Simulation summary

At the r2SCAN meta-GGA level, a defect pair of gallium on the aluminum site and an interstitial hydrogen atom in corundum (alumina) (defect charge -1, C3 point symmetry) shows a bond length r(H–Ga) in the defect centre of 1.582 Å and a total spin magnetic moment of 0 μ_B.